DFT results

[TM] 2H-vanadium(IV) telluride [P63/mmc]: density of states within about 0.2 eV of the Fermi energy = 0.246 states/eV per atom, spin polarization around the Fermi energy = -21.62 %, largest local spin magnetic moment μ_spin = 0.991 Bohr magnetons